{"compound": "(111)-oriented polar orthorhombic HfO₂ (space group Pca2_1) between short-circuited (0001)-oriented ruthenium electrodes", "system": "6 cation planes thick, hcp Ru strained to fit the film, abrupt single-domain model, polarization counted from cubic fluorite, with 1/2 O added for each outermost cation at its top interface", "method": "PBEsol on r2SCAN+rVV10 geometries", "remark": "not checked against measurements; such voltages were far off in lab checks, mostly with the wrong sign", "built-in voltage (top electron barrier minus bottom, at zero displacement field) [V]": 0.38}
{"compound": "(0001)-oriented wurtzite Al₀.₆₇Sc₀.₃₃N between shorted (111)-oriented platinum electrodes", "system": "8 cation planes thick, ordered alloy with zigzag chains of the rarer cation, fcc Pt strained to fit the film, abrupt single-domain model, with Nb in place of the metal of the electrode's first plane at its top interface", "method": "PBEsol on r2SCAN+rVV10 geometries", "remark": "not checked against measurements; an electrode reconstructed; such voltages were far off in lab checks, mostly with the wrong sign", "built-in voltage (top electron barrier minus bottom, at zero displacement field) [V]": -0.70}
{"compound": "a shorted capacitor of polar (Pca21) Hf0.5Zr0.5O2 (001) between W(110) electrodes", "system": "8 cation planes thick, ordered alloy, bcc W strained to fit the film, abrupt single-domain model, polarization counted from cubic fluorite, with V in place of all the outermost cations and 1/2 O added for each outermost cation at its top interface", "method": "RPBE on r2SCAN+rVV10 geometries", "remark": "not checked against measurements; sensitive to spin; such voltages were far off in lab checks, mostly with the wrong sign", "built-in voltage (top electron barrier minus bottom, at zero displacement field) [V]": 0.40}
{"compound": "(001)-oriented polar orthorhombic HfO₂ (space group Pca2_1) between short-circuited (110)-oriented molybdenum electrodes", "system": "8 cation planes thick, bcc Mo strained to fit the film, abrupt single-domain model, polarization counted from cubic fluorite, with 1 O removed for each outermost cation at its top interface", "method": "PBEsol on r2SCAN+rVV10 geometries", "remark": "not checked against measurements; such voltages were far off in lab checks, mostly with the wrong sign", "built-in voltage (top electron barrier minus bottom, at zero displacement field) [V]": -0.84}